Computed values

| compound | symmetry | case | functional | remark | electron band mass [m0] |
|---|---|---|---|---|---|
| CaGa2S4 | Cccm | -1.5% uniaxial strain along [100] | DFT (PBEsol) | - | 0.44 |
| HfZrSnO6 | #156 | - | DFT (PBE) | - | 0.67 |
| LaAlTa2O8 | #3 | - | DFT (PBEsol) | doubtful | 2.80 |
| CdIn2Se2Te2 | #5 | [100] axis strained by +3%, remaining dimensions unchanged | PBEsol+D3(BJ) | - | 0.08 |
| BiSbGa2Te6 | - | 2D slab, under an in-plane biaxial strain of +3% | GLLB-SC | - | 0.23 |
| Ta3SbO10 | #6 | - | DFT (PBEsol) | - | 0.63 |
| gallium(II) sulfide | - | 2D slab, under an in-plane biaxial strain of +1.5% | DFT (PBE) | - | 0.21 |
| Ba2SrHf3O9 | Pmm2 | - | DFT (PBEsol) | - | 0.47 |